Calculations on a Zn atom (bonded to 4 O; 3.39 Å from the defect) at interstitial H (charge -1; as H on metal; nearest metals Ga at 1.5 Å, Ga at 2.5 Å, Ga at 2.6 Å, Zn at 3.2 Å and Ga at 3.4 Å) in low-density amorphous structure of InGaZnO<sub>4</sub> at 5.53 grams per cubic centimetre with HSE06 on r²SCAN geometries (remark: such values missed their lab check; a learned potential made the glass; usually not the lowest form at this charge; includes a lasting rearrangement of the glass; the sign means little, as η is near 1) yield a ⁶⁷Zn NMR quadrupolar coupling parameter C_Q of 19.7 MHz.